Computed values

| compound | space group | functional | remark | threshold energy for direct absorption of 1 per micrometer [eV] | theoretical onset–gap separation (E_onset − E_gap) [eV] | threshold energy for direct absorption of 10 per micrometer [eV] | absorption coefficient at 589 nm from direct transitions [per μm] | limiting efficiency of a 0.5-micrometre-thick solar cell based on the direct absorption spectrum [%] |
|---|---|---|---|---|---|---|---|---|
| BaNd2PtO5 | P4/mbm, No. 127 | r2SCAN shifted to the HSE06 gap | 4f levels left out | 3.95 | 0.18 | 4.25 | 0.00 | 0.0 |
| AgCoF5 | C2/c, No. 15 | r2SCAN+U shifted to the HSE06 gap | - | 2.97 | 0.13 | 3.63 | 0.00 | 4.7 |
| CrHfNbO6 | P4_2nm, No. 102 | r2SCAN+U shifted to the HSE06 gap | - | 4.09 | 0.41 | 4.52 | 0.00 | 0.0 |
| TlBa2AcF8 | I-4m2, No. 119 | r2SCAN shifted to the HSE06 gap | - | 6.45 | 0.16 | 6.45 | 0.00 | 0.0 |
| C15H8N2OS | P2_1, No. 4 | r2SCAN+rVV10 shifted to the HSE06 gap | - | 2.82 | 0.19 | 3.00 | 0.00 | 5.9 |
| Cs2AgZn2F7 | I4/mmm, No. 139 | r2SCAN shifted to the HSE06 gap | - | 6.44 | 1.29 | 6.97 | 0.00 | 0.0 |
| TlPaCl6 | R-3 | r2SCAN+rVV10 shifted to the HSE06 gap | - | 3.87 | 0.22 | 4.02 | 0.00 | 0.2 |
| CaAl2F8 | C2/c | r2SCAN shifted to the HSE06 gap | - | 9.98 | 0.20 | 10.90 | 0.00 | 0.0 |
| C6H8CdN10S2 | P21/c | r2SCAN+rVV10 shifted to the HSE06 gap | - | 5.43 | 0.07 | 5.49 | 0.00 | 0.0 |
| KOH | P21/c | r2SCAN shifted to the HSE06 gap | - | 5.94 | 0.34 | 6.71 | 0.00 | 0.0 |
| Na2AcIO6 | P2_1/c, No. 14 | r2SCAN shifted to the HSE06 gap | - | 4.99 | 0.49 | 5.79 | 0.00 | 0.0 |
| CsNiSbCl6 | P312, No. 149 | r2SCAN+U+rVV10 shifted to the HSE06 gap | - | 4.53 | 1.09 | 4.66 | 0.00 | 0.3 |